Simulation summary

r²SCAN+SOC run on Cd4SnS3Te2 (Cm), neutral Cd vacancy (site 2 of 4), 30-atom cell finished: density of states within about 0.4 eV of the Fermi energy = 0.190 states/eV per atom
r²SCAN+rVV10 run on ScRhPtSn (I-4m2, #119) finished: density of states within about 0.4 eV of the Fermi energy = 0.421 states/eV per atom
HSEsol run on NbAu4, thin (0001)-oriented layer, film thickness ~12 Å, {111}-oriented with respect to the parent cubic axes, Hg in place of the outermost Au finished: E_vac − E_F = 4.4 eV
DFT (r2SCAN) run on YNiIn2 (Cmcm, #63), Zn_Ni, substituted fraction x = 1/8 finished: density of states within about 0.4 eV of the Fermi energy = 0.382 states/eV per atom
DFT (PBEsol) run on YPt2GaGe (P4/nmm) finished: ΔH_f = -1.0 eV atom⁻¹
hybrid DFT (HSE06) run on MgZrCo (Cmcm), (001) surface, 11.9 Å film finished: density of states within about 0.2 eV of the Fermi energy = 0.578 states/eV per atom
r²SCAN+rVV10 run on MnCo5Al4 (P4/mmm, #123), neutral C_i, 40 atoms per supercell, pure elements as reference (remark: doubtful: it includes the strain energy of another functional's geometry) finished: formation enthalpy = 1.7 eV
WC run on cubic RbCdF3 (Pm-3m, #221), Ag_Cd, substituted fraction x = 1/7 (remark: doubtful: it includes the strain energy of another functional's geometry) finished: ΔE_sub = 3.4 eV
DFT (PBEsol) run on Ca3Ga2Ge2 (Immm, #71), neutral Ga_i, 35 atoms per supercell, pure elements as reference finished: formation enthalpy = 1.5 eV
DFT (PBEsol) run on SrPtCuAs2 (P4/nmm, #129), neutral Cu_i, 30 atoms per supercell, pure elements as reference finished: formation enthalpy = 1.8 eV
r²SCAN+rVV10 run on NbFeRh6 (P4/mmm, #123), Ni_Fe, substituted fraction x = 1/4 finished: density of states within about 0.4 eV of the Fermi energy = 0.833 states/eV per atom, degree of spin polarisation around E_F = -3.52 %, total spin magnetic moment of the cell = 13.78 μ_B, maximum atom-resolved spin moment = 3.453 μ_B
rVV10 run on AuCoF6 (P-1, #2), free-standing 2D crystal, thickness of 3 layers finished: maximum atom-resolved spin moment = 2.875 μ_B